DFT results

When the (001) surface of FeB-type TiSi (Pnma) (9.9 Å film) is calculated with DFT-PBEsol, the surface energy σ is 2.68 J/m2.
We ran DFT-PBEsol on a Pt-on-Co substitution (PtCo) in CuCoSi2 (Pmc21) (12.5% Pt) and found that its D(E) averaged from about 0.4 eV below to about 0.4 eV above E_F is 0.316 states/eV per atom.
We ran DFT (LDA) on a sheet of BiTeI (P3m1) (2 layers) (remark: doubtful) and found that its ionization potential (IP) is 5.22 eV.
We ran TPSS on Cd3SSe2 (R3) and found that its computed widest DOS gap near the Fermi level E_F is 0.928 eV and its computed E_gap (HOMO-LUMO) is 0.928 eV.
When epsilon-SnAg3 is calculated with DFT-PBE, the D(E) averaged from about 0.4 eV below to about 0.4 eV above E_F is 0.271 states/eV per atom.
We ran PET-MAD-S 1.6 (machine-learned potential) on the (100) surface of Cd5S4Se (Imm2) (4.2 Å film) and found that its surface energy σ is 0.36 J/m2.
When a sheet of Ge2SSe (Pmc21) (2 layers) is calculated with DFT-PBE (remark: doubtful), the E_vac − E_CBM is 3.42 eV.
We ran DFT-PBEsol on SrBa(010) (Cmmm) (6.7 Å film) and found that its surface energy σ is 0.38 J/m2.